Computed values

Within PBEsol, NiPtAl2 (space group P4/mmm) (remark: doubtful: the cell and its end members may not have kept one structure) is found to have an energy relative to the composition-weighted average of NiAl and PtAl in their Pm3̄m forms of 9.667 meV/atom.